Simulation summary

compound & symmetry & method & density [g/cm³] & mean distance to the nearest neighbour [Å] & lattice constant a [Å] & lattice constant b [Å] & lattice constant c [Å] & mean distance from Zn to its 6 nearest neighbours [Å] \\
\hline
Au2ZnGeS4 & Pmn21 & r2SCAN & 6.282 & 2.276 & 7.527 & 7.152 & 6.483 & 2.593 \\